{"compound": "ScBr3···SiHCl3 precursor complex on the gas-phase silylation pathway to Sc(SiCl3)Br2 + HBr", "system": "singlet", "method": "ωB97X-D3(BJ)", "r(Sc–Br) of the scissile bond [Å]": 2.44, "Sc–Br Mayer BO (bond cleaved in the reaction)": 1.01, "r(H–Si) of the scissile bond [Å]": 1.46, "H–Si Mayer BO (bond cleaved in the reaction)": 0.95, "Sc-Si bond distance (bond that forms during the reaction) [Å]": 3.71, "Mayer bond index of the Sc-Si bond that the reaction creates": 0.00}
{"compound": "wurtzite ZnO alloyed with Cd at 8.33% of the cation sites", "system": "(0001) film at +1% biaxial strain, one quasi-random Zn44Cd4O48 cell, single domain", "method": "DFT (PBEsol)", "remark": "not checked against measurements; the gap is narrow, which makes responses unsure", "piezoelectric coefficient e33 [C/m2]": 1.42, "piezoelectric coefficient e31 [C/m2]": -0.56, "piezoelectric coefficient e15 [C/m2]": -0.46, "effective piezoelectric stress coefficient e31,f of a clamped film [C/m2]": -1.35}
{"compound": "gas-phase oxidative addition MoHCp(CO)2 + SiH2Cl2 → MoH(SiH2Cl)CpCl(CO)2", "method": "ωB97M-V//ωB97X-D3(BJ)", "remark": "this method missed its lab check on transition metals' reaction enthalpies", "molar reaction enthalpy ΔrH at T = 298 K [kJ/mol]": -109.1, "Gibbs free energy change for the reaction at 100 °C and 1 bar [kJ/mol]": -41.1, "Gibbs free energy change for the reaction at 200 °C and 1 bar [kJ/mol]": -22.4, "Gibbs free energy change for the reaction at 300 °C and 1 bar [kJ/mol]": -3.8, "Gibbs free energy change for the reaction at 400 °C and 1 bar [kJ/mol]": 14.6}
{"compound": "bare β-Si3N4(0001)", "system": "surface Si atom (bonded to 3 N, and to F of the adsorbate; 0.2 Å below the adsorbate-free surface's top heavy atom; Si-N 1.72 to 1.75 Å, Si-adsorbate F 1.58 Å) beside reacted octafluorocyclobutane (split into C4F5 (on N and Si) and 3 × F (on Si)), coverage 0.67 per nm²", "method": "HSE06 ΔSCF on r²SCAN+rVV10 geometries", "remark": "its lab check passed, but had no case like this; the surface is metastable, as it has a lower form; other products may be lower", "binding energy Eb of the silicon 2p3/2 level with respect to the vacuum level of the surface without adsorbates (calibrated to one measured line) [eV]": 108.05, "Si 2p3/2 core-level shift with respect to the substrate line [eV]": 1.24}
{"compound": "monoclinic HfO2", "space_group": "P2_1/c", "system": "indium-niobium pair (InHf–NbHf), charge +1, spin 1/2, about C1 symmetry, nucleus: In with 7 O at 2.09 to 2.34 Å, part of the defect, 2.21 Å from the atom with the most spin", "method": "HSE06 hybrid DFT", "remark": "the isotropic part lacks core polarization", "principal ¹¹⁵In hyperfine coupling constant of smallest magnitude [MHz]": -66.3, "A(¹¹⁵In) principal value (second largest in magnitude) [MHz]": -68.0, "largest-magnitude principal value of the ¹¹⁵In hyperfine tensor [MHz]": -72.3}
{"compound": "amorphous In-Ga-Zn-O (In:Ga:Zn = 3:2:1)", "system": "102 O atoms, defect-free, quenched sample 8", "method": "r2SCAN meta-GGA", "remark": "such values missed their lab check; a learned potential made the glass", "¹⁷O C_Q magnitude averaged over all sites [MHz]": 3.71, "site-averaged magnitude of the ¹⁷O NMR quadrupolar coupling C_Q (51 sites with 3 metal atoms in the first coordination shell) [MHz]": 4.85, "site-averaged magnitude of the ¹⁷O NMR quadrupolar coupling C_Q (51 sites with 4 metal atoms in the first coordination shell) [MHz]": 2.58}
{"compound": "Sc-O bond breaking by HCl(aq) in Sc2O3 modeled as a Sc(OH)F(H2O)-OSc(OH)2(H2O) cluster", "system": "3 further explicit waters, etchant at 1 mol/L, its parts already together, a path on which the metal first binds the new group", "method": "LC-ωPBE-D3(BJ)/SMD//B3LYP-D4", "remark": "this method missed its lab check; the change with temperature is unreliable; the metal has fewer neighbors than in many solids, so may react far more easily than its film; the metal may hold too few waters; ωB97M-V's barriers on metals are below measured ones; forms with a further bridge, which can be much lower, were left out", "log10 of the reaction rate per bond in 1/s from the Eyring equation at 80 °C with the preassociated etchant complex at 1 M": 5.1}
{"compound": "Si", "space_group": "Fd-3m", "system": "As on an interstitial site at the 90° Lomer dislocation, Burgers vector 1/2⟨110⟩, line along ⟨110⟩, glide plane (001), core structure: 5/7 ring, one defect per 15.4 Å of line", "method": "dielectric-dependent r²SCAN hybrid on r²SCAN geometries", "remark": "the same calculation in r2SCAN missed its lab check; the crystal between the cell's cores is strongly sheared", "binding energy to the dislocation (positive = attractive) for a mid-gap Fermi level, charge state -1 at the core and 0 in the bulk [eV]": 3.26}
{"compound": "Pt at the coincidence interface of Ru(0001) with β-Si3N4(0001)", "system": "one solute atom per 1.58 nm², matched at 25:3 surface cells, rotated by 30°, Si3N4 strained by 2.6% and 2.6%", "method": "r2SCAN meta-GGA", "remark": "this method missed its lab check; an idealized interface, with no sites tried inside the Si3N4; the fracture surfaces are metastable; includes a transfer of charge that parted faces wouldn't have", "Rice-Wang change in cleavage work per impurity atom (negative when embrittling), impurity left on the Si3N4 side of the cleaved interface [eV]": 1.50, "solute effect on work of separation, ΔW_sep per unit area, solute on the Si3N4 cleavage surface [J/m²]": 0.15}
{"compound": "the gas-phase oxidative addition NbHCp2 + HI → NbH2Cp2I", "method": "ωB97X-D3(BJ)", "Hirshfeld partial charge on the Nb atom of the first reactant [e]": 0.39, "reacting I-H bond distance in reactant 2 [Å]": 1.61, "second-reactant Mayer bond order for the I–H bond that undergoes reaction": 0.99, "Hirshfeld partial charge on the I atom of the second reactant [e]": -0.06}
{"compound": "4H-SiC", "system": "scandium-scandium pair (ScSi–ScSi), 4H polytype, charge -1, spin 1/2, on the quasi-cubic site of Si and the quasi-cubic site of Si, about C1 symmetry, nucleus: Sc with 4 C at 2.09 to 2.13 Å, part of the defect, 2.12 Å from the atom with the most spin", "method": "DD-PBE0 on HSE06 geometries", "Voronoi spin population of the atom [electrons]": 0.041}
{"compound": "sinoite (Si2N2O)", "system": "boron-phosphorus pair (BSi–PSi), in its lowest form at each charge", "method": "HSE06 hybrid DFT", "remark": "the supercell may bias an open shell's anisotropy; its two charges lie on unlike sites or axes; not checked against measurements", "ε(+1/0) − E_VBM at ΔV/V = -1.5% (hydrostatic) [eV]": 0.353, "ε(+1/0) − E_VBM at ΔV/V = +1.5% (hydrostatic) [eV]": 0.104, "ε(+1/0) − E_VBM under [100] uniaxial stress at -1% strain [eV]": 0.412, "ε(+1/0) − E_VBM under [100] uniaxial stress at +1% strain [eV]": 0.029}